Computed values

* Al3NiTa2 in P6_3/mmc: HSE06 cell volume per atom 14.6 Å³/atom
* zincblende Si0.5Ge0.5, biaxially strained by +1.5% in the (111) plane: mTASK theoretical band gap 1.28 eV; vs experiment: Si0.5Ge0.5 (alloy, amorphous): optical gap 1.43 eV (film, hydrogenated a-Si,Ge:H, about 50 at.% Ge, magnetron sputtered, Tauc plot)
* ilmenite-type TiZnO3, uniaxial [0001] strain of +0.75%: r²SCAN a 5.063 Å, lattice parameter c 13.98 Å, density 5.177 g/cm³, mean distance to the closest neighbouring atom 1.901 Å, shortest Ti–neighbor distance in the first coordination shell 1.870 Å, longest Ti bond length in the first coordination shell 2.090 Å; vs experiment: unstrained TiZnO3 (R-3): density 5.16 g/cm³; unstrained TiZnO3 (ilmenite, R-3): a = 5.079, c = 13.927 Å
* SnCdPb2S4 in R3m: GGA-PBEsol lowest q = 0 optical phonon frequency ν_opt (minus sign if imaginary) 44.01 cm-1
* LaNaS2 in R-3m: HSE06 formation energy -2.05 eV/atom
* OsBiSb in Pmn21: PET-OMat-S+D3(BJ) (machine-learned potential) (remark: without LO-TO splitting) highest phonon wavenumber at q = 0 (without LO–TO splitting) 231 cm-1
* Hg2Mg4SeTe5 in P3m1, -0.8% uniaxial strain along [11-20]: r²SCAN lowest q = 0 optical phonon frequency ν_opt (minus sign if imaginary) 15.75 cm-1
* Zn3PbS4 in I-42m: r²SCAN static k value 10.4
* ordered Mg0.25Cd0.75 in Pm-3m: PET-OMAD-S (machine-learned potential) longitudinal sound speed in the polycrystalline material 3.026 km/s, transverse acoustic velocity vT in polycrystalline form 1.190 km/s, Debye characteristic temperature from elastic data 146.4 K
* PtRuO4 in Cmmm, pressurized to 6 GPa: GGA-PBEsol N(E) within ~0.2 eV of EF 0.608 states/eV per atom
* TaAu3Se2Te2 in Cmm2: HSE06 theoretical band gap 1.50 eV
* Ag3Au2 in R-3m: SevenNet-l3i5 (machine-learned potential) bulk elastic modulus 114 GPa
* Cu4Pd in I4/m, under uniaxial strain of +2.25% in the [001] direction, other dimensions fixed: GGA-PBEsol N(E) within ~0.2 eV of EF 0.330 states/eV per atom, total energy per atom referenced to zero strain 3.910 meV/atom, uniaxial stress σ (positive in tension) 4.520 GPa
* Mg2Ca4SSe5 in C2/m: HLE17 (remark: doubtful) CBM effective mass 0.55 m_0
* SnCd3S4 in I-42m: r²SCAN static k value 13.3
* Ni3PtAl4 in Pmmm: HSE06 (remark: without LO-TO splitting) highest phonon wavenumber at q = 0 (without LO–TO splitting) 353 cm-1